NbZr4HfN6 (Cm), -1.5% biaxial strain in the (001) plane / r²SCAN / D(E) averaged from about 0.4 eV below to about 0.4 eV above EF 0.324 states/eV per atom / energy difference ΔE with respect to the unstrained lattice 9.927 meV per atom / average in-plane stress (σxx + σyy)/2 (tensile > 0) -9.104 GPa
WVO4 (Pc) / GGA-PBEsol (remark: doubtful: the average over energy may be far from the value at the Fermi level itself, and can even change the other way) / D(E) averaged from about 0.4 eV below to about 0.4 eV above EF 0.432 states/eV per atom